Within HSE06 + spin-orbit coupling, p-type conduction in Sn<sub>2</sub>Cd<sub>2</sub>Sb<sub>3</sub>As [#5] is found to have a 300 K Seebeck coefficient when doped to 1e+18 carriers per cubic centimeter of 148 μV K⁻¹, a 300 K Seebeck coefficient when doped to 1e+19 carriers per cubic centimeter of 176 μV K⁻¹ and a 300 K Seebeck coefficient when doped to 1e+20 carriers per cubic centimeter of 74 μV K⁻¹.
brownmillerite In<sub>2</sub>Sr<sub>2</sub>O<sub>5</sub> [#46] was studied in r²SCAN (remark: signs depend on the cell's orientation), where its r33 Pockels coefficient equals -2.91 pm/V, its r13 Pockels coefficient equals 1.46 pm/V, its r51 Pockels coefficient equals 1.36 pm/V, its r23 Pockels coefficient equals 0.59 pm/V and its r42 Pockels coefficient equals 0.54 pm/V.
Within HSE06 + spin-orbit coupling, mobile electrons in tetragonal strontium acetylide [#139] is found to have a 600 K Seebeck coefficient when doped to 1e+18 carriers per cubic centimeter of -564 μV K⁻¹, a 600 K Seebeck coefficient when doped to 1e+19 carriers per cubic centimeter of -366 μV K⁻¹, a 600 K Seebeck coefficient when doped to 1e+20 carriers per cubic centimeter of -180 μV K⁻¹ and a 600 K Seebeck coefficient when doped to 1e+21 carriers per cubic centimeter of -52 μV K⁻¹.
Holes in Ti3TeO8 [P1] was studied in HSE06 + spin-orbit coupling (remark: The holes are so heavy that they may hop rather than move in bands, which the calculation assumes), where its 300 K Seebeck coefficient when doped to 1e+18 carriers per cubic centimeter equals 742 μV K⁻¹, its 300 K Seebeck coefficient when doped to 1e+19 carriers per cubic centimeter equals 544 μV K⁻¹, its 300 K Seebeck coefficient when doped to 1e+20 carriers per cubic centimeter equals 345 μV K⁻¹ and its 300 K Seebeck coefficient when doped to 1e+21 carriers per cubic centimeter equals 146 μV K⁻¹.
Within r²SCAN, normal spinel dimagnesium titanate [#227] is found to have an average self-force constant of Mg of 182 N/m, an average self-force constant of Ti of 528 N/m and an average self-force constant of O of 224 N/m.
V<sub>2</sub>PdO<sub>6</sub> [#15] was studied in HSE, where its optical permittivity ε<sub>opt</sub> equals 4.97, its index of refraction equals 2.23, its birefringence Δn equals 0.238, its below-bandgap Fresnel reflectance equals 0.145 and its electronic polarizability equals 17.0 Å³ per formula unit.
Within r²SCAN, Ruddlesden–Popper In<sub>2</sub>La<sub>2</sub>BaO<sub>7</sub> (absolute temperature 300 K) is found to have a phonon thermal conductivity (κ<sub>ph</sub>) of 2.3 W/(m K), a lattice thermal conductivity κ<sub>pure</sub> of isotopically pure material of 2.3 W/(m K), a phonon thermal conductivity for a grain size of 100 nm of 1.9 W/(m K), a thermal diffusivity due to phonons of 0.99 mm²/s, a C<sub>V</sub>/V of 2.31 MJ/(m³ K) and an anharmonic phonon linewidth as a percentage of phonon frequency (weighted by heat capacity) of 4.4.
AlTlBr<sub>4</sub> [#13] was studied in r2SCAN+rVV10, where its largest phonon frequency in the Brillouin zone equals 425 cm-1 and its highest Γ-point LO phonon wavenumber equals 425 cm-1.
Na6(SO4)2ClF [Fm-3m] was studied in r²SCAN, where its √⟨u²⟩ per Cartesian component for Na at 298 K equals 0.119 angstrom, its √⟨u²⟩ per Cartesian component for S at 298 K equals 0.085 angstrom, its √⟨u²⟩ per Cartesian component for Cl at 298 K equals 0.117 angstrom, its √⟨u²⟩ per Cartesian component for O at 298 K equals 0.127 angstrom and its √⟨u²⟩ per Cartesian component for F at 298 K equals 0.093 angstrom.
Within r²SCAN, dimagnesium iron hexahydride [#225] is found to have a Fe–H nearest-neighbor distance of 1.55 angstrom and a Mg–H nearest-neighbor distance of 2.25 angstrom.
Within r2SCAN+rVV10, RbNaN<sub>2</sub>H<sub>4</sub> [#62] is found to have an average self-force constant of Rb of 34 N/m, an average self-force constant of Na of 65 N/m, an average self-force constant of N of 479 N/m and an average self-force constant of H of 242 N/m.
CaMgGeO4 [Pnma] was studied in r²SCAN, where its thermal pressure coefficient along the a axis at 300 K equals 2.7 MPa/K, its b-axis thermal pressure coefficient at 300 K equals 3.0 MPa/K and its thermal pressure slope ∂P<sub>th</sub>/∂T along c at 300 K equals 2.9 MPa/K.
Within r²SCAN, CdMgTe<sub>2</sub> [#122] is found to have a powder SHG coefficient of 24.0 pm/V, a max. d<sub>SHG</sub> (all polarizations parallel) of 32.8 pm/V and a Miller's ratio of 0.191 pm/V.
Within HSE06 + spin-orbit coupling, p-type conduction in strontium tungsten oxide [#125] is found to have a 600 K Seebeck coefficient when doped to 1e+18 carriers per cubic centimeter of 853 μV K⁻¹, a 600 K Seebeck coefficient when doped to 1e+19 carriers per cubic centimeter of 655 μV K⁻¹, a 600 K Seebeck coefficient when doped to 1e+20 carriers per cubic centimeter of 456 μV K⁻¹ and a 600 K Seebeck coefficient when doped to 1e+21 carriers per cubic centimeter of 258 μV K⁻¹.
Within r²SCAN, the Zr 3d core level of ZrTiN2 [P4/mmm] (reference: zirconium, in space group 194) is found to have a BE relative to E<sub>F</sub> of 179.49 eV, a ΔBE of 0.69 eV, an initial-state shift of 0.34 eV and a core-level shift due to final-state effects of 0.35 eV.
Within r2SCAN+rVV10, Ba2Mg2P3 [C2/m] (at 600 K) is found to have a lattice contribution to the thermal conductivity parallel to a of 1.3 W/(m K), a b-axis lattice thermal conductivity of 2.0 W/(m K) and a phonon thermal conductivity parallel to c of 1.3 W/(m K).